First-principles data

(100)-oriented Hf3 N1 Zr6 surface in #36, slab: large
functional: the study of adsorption in BEEF-vdW (on RPBE's structures)
spread of the adsorption energy of F over BEEF-vdW's ensemble: 0.25 eV